Computed values

At the r2SCAN's bands with HSE06's correction to the gap (without spin-orbit coupling) level, GaAlO$_{3}$ (R$\bar{3}$) (temperature: 300, doping: 20) shows a calculated band gap of the bands used, negative for an overlap of 6.08 eV.